We ran r²SCAN on the 193Ir Mössbauer spectrum of La8CoNi2Ir in P2/m and found that its Ir quadrupole splitting is 4.18 mm/s, its zz component of the Ir electric-field-gradient tensor in its principal axis system is 25.1 ×10²¹ V/m² and its EFG asymmetry (Ir) is 0.71.
We ran r²SCAN on a Va_In⁰ center in CuInSe₄Zn₂ in I4̄2m (In-rich) (remark: ends as Cu on In's site beside a vacancy of Cu) and found that its defect formation energy is 2.44 eV.
When Pt₂Sc₃Y₂ in C2/m is calculated with r²SCAN, the zz component of the Pt electric-field-gradient tensor in its principal axis system is -26.0 ×10²¹ V/m² and the EFG asymmetry (Pt) is 0.75.
We ran r²SCAN on AuCuLa₃ in Cmcm and found that its zz component of the Au electric-field-gradient tensor in its principal axis system is -1.78 ×10²¹ V/m² and its EFG asymmetry (Au) is 0.17.
We ran r²SCAN on the Mössbauer hyperfine parameters of 197Au in AuPt₃Sc₂Si₄ in P4̄m2 and found that its Au quadrupole splitting is -0.45 mm/s, its zz component of the Au electric-field-gradient tensor in its principal axis system is -4.26 ×10²¹ V/m² and its EFG asymmetry (Au) is 0.00.
We ran r2SCAN+SOC on RuBr₃ (ruthenium(III) bromide) in Pmmn (remark: The undoped crystal's own electrons and holes change the coefficient by 10 μV/K or more up to 10²⁰ per cm³ at 300 K, up to 10²¹ at 600 K and up to 10²¹ at 900 K, and the second set's often at heavier doping and lower temperature too. Those values, of which some even have their sign reversed, hang on the gap, and on giving electrons and holes the same relaxation time. r2SCAN usually makes a gap too narrow. HSE06 gives these bands a gap of 1.11 eV; The holes are so heavy that they may hop rather than move in bands, which the calculation assumes) and found that its Seebeck tensor component Scc at 600 K without doping is -47 uV/K and its Seebeck tensor component Scc at 900 K without doping is 8 uV/K.
When Pd4AuIn in C2/m is calculated with r²SCAN, the zz component of the Au electric-field-gradient tensor in its principal axis system is 9.92 ×10²¹ V/m², the EFG asymmetry (Au) is 0.29, the magnitude of e²qQ/h at the Au site is 131 MHz and the frequency of the uppermost Au NQR line is 66.5 MHz.
When Al₃CuP₂Se₂ in P4̄m2 is calculated with r²SCAN, the electron polaron effective mass is 0.50 m₀ and the hole polaron effective mass is 1.3 m₀.
We ran r2SCAN+SOC on CrPt₄Rh₄ in I4/mmm and found that its Rh orbital moment for magnetization along the c axis is 0.038 μB, its Pt orbital moment for magnetization along the c axis is 0.049 μB, its rhodium orbital moment m_orb for S ∥ a is 0.047 μB and its platinum orbital moment m_orb for S ∥ a is 0.039 μB.
When a Cu_Al center in a-Al₂₅Hf₁₂.₅O₆₂.₅ (at.%) is calculated with HSE (remark: this method failed its lab check; a learned potential made the glass), the standard deviation of the (0/-1) charge transition level above the VBM across sites is 0.40 eV and the standard deviation of the (-1/-2) charge transition level above the VBM across sites is 0.49 eV.
We ran r2SCAN+rVV10 on As₃AuTe₄Y₈ in R3̄m and found that its zz component of the Au electric-field-gradient tensor in its principal axis system is 5.18 ×10²¹ V/m², its EFG asymmetry (Au) is 0.00, its magnitude of e²qQ/h at the Au site is 68.6 MHz and its frequency of the uppermost Au NQR line is 34.3 MHz.
When La₂Li₂Si₃ in Cmcm is calculated with r2SCAN+SOC (remark: The undoped crystal's own electrons and holes change the coefficient by 10 μV/K or more up to 10²⁰ per cm³ at 300 K, up to 10²¹ at 600 K and up to 10²¹ at 900 K, and the second set's often at heavier doping and lower temperature too. Those values, of which some even have their sign reversed, hang on the overlap, and on giving electrons and holes the same relaxation time. r2SCAN can close a real gap), the undoped Seebeck coefficient at 300 K is -14 uV/K.
When a W_Ta center in O₉Sr₄Ta₂ in P6₃/m (in the growth that favours it most) is calculated with r2SCAN with HSE06 band edges, the defect formation energy at mid-gap is -0.28 eV.
When K₄Ru₂OCl₁₀ (potassium μ-oxo-bis(pentachlororuthenate(IV))) in I4/mmm (at 300 K) is calculated with r2SCAN+rVV10, the median mean free path of heat-carrying phonons is 8.2 nm and the τ_median of heat-conducting phonons is 3.9 ps.
When F₄MnTl in C2/c is calculated with r2SCAN+SOC, the Mn orbital magnetic moment (spin quantization axis along b) is -0.017 μB.
When Cl₈Li₆V in Fm3̄m is calculated with r2SCAN+SOC, the MAE per unit volume is -0.0034 MJ/m³ and the MCA energy is -0.0057 meV per magnetic atom.
When the 193Ir Mössbauer spectrum of Rh14IrPt in Amm2 is calculated with r²SCAN, the Ir quadrupole splitting is -0.16 mm/s, the zz component of the Ir electric-field-gradient tensor in its principal axis system is -0.92 ×10²¹ V/m² and the EFG asymmetry (Ir) is 0.82.
When Bi₂Se₃O₁₀(100) covered by cubic ZnS(110) is calculated with r2SCAN+rVV10 with HSE06 band edges (remark: this method missed its lab check), the conduction band offset of ZnS with respect to Bi₂Se₃O₁₀ is 0.95 eV.
We ran r2SCAN+SOC on CsGdTe₄ in P4/nbm and found that its orbital magnetic moment of tellurium with spins along [110] is 0.001 μB and its orbital magnetic moment of tellurium with spins along [1 1̄ 0] is 0.004 μB.
We ran r2SCAN+SOC on Co₆HfMn₆ in Immm and found that its MAE per unit volume is 0.29 MJ/m³, its MCA energy is 0.026 meV per magnetic atom, its anisotropy field is 0.35 T, its κ (magnetic hardness) is 0.29 and its upper bound on (BH)_max is 481 kJ/m³.
We ran r2SCAN with HSE06 band edges on a F_S center in Cu₂RbS₄V in Ama2 (site 4b at 0.25 0.3 0.51, in the growth that favours it most) (remark: further charges may be stable) and found that its formation energy (charge -1, Fermi level at VBM) is 2.82 eV.
We ran HSE06+SOC on ReP3 in Pnma and found that its conductivity-to-relaxation-time ratio (undoped, c direction, 300 K) is 0.00049 ×10¹⁸ per Ω m s, its conductivity-to-relaxation-time ratio (undoped, c direction, 600 K) is 0.070 ×10¹⁸ per Ω m s and its conductivity-to-relaxation-time ratio (undoped, c direction, 900 K) is 0.52 ×10¹⁸ per Ω m s.
When ordered Cr₂Ga₀.₅Al₀.₅ in P4/mmm is calculated with r²SCAN (remark: may be wrong, to judge by measurements), the Curie temperature (Tc) is 2110 K, the T_ord (mean field) is 3130 K, the Weiss temperature is -2690 K and the magnon bandwidth W is 681 meV.
When the Mössbauer hyperfine parameters of 197Au in AsAuTe in Pca2₁ is calculated with r2SCAN+rVV10, the Au quadrupole splitting is 2.71 mm/s, the zz component of the Au electric-field-gradient tensor in its principal axis system is 25.5 ×10²¹ V/m² and the EFG asymmetry (Au) is 0.06.